Within SCAN, delta′-NbN (-0.5% biaxial strain in the (11-20) plane) is found to have a DOS near EF (about ±0.2 eV) of 0.186 states/eV per atom, an average Fermi velocity of 4.629 10⁵ m/s, a strain energy per atom of -1.230 meV atom⁻¹ and a mean in-plane stress σ∥ (positive = tensile) of -3.577 GPa.
HfMoGe4 [C2/m, No. 12] was studied in DFT (r2SCAN), where its DOS near EF (about ±0.2 eV) equals 0.292 states/eV per atom.
Within PBEsol0, Cs2AcLaS3O [Pm, No. 6] is found to have a theoretical minimum direct band gap of 4.057 eV.
Hf6CNO [P312, No. 149] (-4.5% uniaxial strain along [1-100]) was studied in DFT-PBEsol, where its volume per atom equals 15 A^3/atom.
Within DFT-PBEsol, Cd5SnS4Se2 [P-3m1] is found to have a volume per atom of 21 A^3/atom.
Li2AuCuTe2 [P-6m2, No. 187] was studied in DFT (LDA), where its DOS near EF (about ±0.2 eV) equals 0.026 states/eV per atom.
ScHf3Zr2 [P-62m, No. 189] was studied in DFT-PBEsol, where its DOS near EF (about ±0.2 eV) equals 0.650 states/eV per atom, its arithmetic mean of the Voigt and Reuss shear moduli equals 54.67 GPa, its modulus of elasticity (Hill average) equals 138.6 GPa, its C11 equals 174.6 GPa, its C12 equals 53.96 GPa and its C13 equals 63.42 GPa.
Within DFT (r2SCAN), SrRuNiSi2 [I-4m2, No. 119] is found to have an E_form of -0.7 eV per atom.
Within mBEEF, BaLaCd2Zn2 [P-3m1] is found to have a volume per atom of 28 A^3/atom.
Within DFT-PBEsol, CaNi3B [P4mm] is found to have a volume per atom of 12 A^3/atom.
ordered HgSe0.5Te0.5 [Pmm2, No. 25] was studied in DFT-PBEsol, where its lowest zone-centre optic mode frequency (negative when imaginary) equals 14.84 1/cm, its mean κ_lat (T = 300 K) equals 0.654 W m⁻¹ K⁻¹ and its average lattice thermal conductivity of the isotopically pure crystal at 300 K equals 0.655 W m⁻¹ K⁻¹.
BaSi6N8O [Imm2, No. 44] (-1.2% biaxial strain in the (001) plane) was studied in DFT-PBEsol, where its static relative permittivity equals 13.
Within hybrid DFT (HSE06), In4Ga2P3Bi3 [Pmm2] is found to have a volume per atom of 29 A^3/atom.
Cs2Y2S3Te [P3m1, No. 156] (-1.5% biaxial strain in the (0001) plane) was studied in SCAN, where its theoretical minimum direct band gap equals 1.874 eV.
Within DFT (LDA), Al2SbBi [I-42d, No. 122] is found to have a theoretical minimum direct band gap of 0.435 eV.
Within TM, Zr2AgGa [Pmm2, No. 25] (remark: doubtful: it includes the strain energy of another functional's geometry) is found to have an E_form of -0.3 eV per atom.